DFT results

DFT (r2SCAN) gives a (100)-oriented surface of Cu3TaTe4 (copper tantalum telluride) (P-43m) (same facet, different termination) (remark: may be polar) a γ_surf of 0.53 J/m^2.
DFT (r2SCAN) predicts that a (10-10)-oriented Mg2Zn3Ga surface (P63/mmc) has a γ_surf of 0.79 J/m^2.
r2SCAN+rVV10 predicts that the (100) surface of Al2O (Fmmm) (remark: perhaps lowered by a distortion) has a γ_surf of 0.60 J/m^2.
r2SCAN+rVV10 gives a (10-13)-oriented CaSn(OH)2S2 surface (P-3m1) a γ_surf of 0.50 J/m^2.
DFT (r2SCAN) gives the (021) surface of MnCo3 (Cmmm) a γ_surf of 2.63 J/m^2.
r2SCAN+U predicts that a (111)-oriented Cs7Cu7O12(O2)2 surface (Cmcm) (remark: may be polar) has a γ_surf of 0.18 J/m^2.
DFT (r2SCAN) predicts that the (101) surface of MgGeSb2 (I-42d) has a γ_surf of 0.56 J/m^2.
DFT (r2SCAN) predicts that a (0001)-oriented Lu5In5Te8Se2 surface (R-3m) (remark: may be polar) has a γ_surf of 0.53 J/m^2.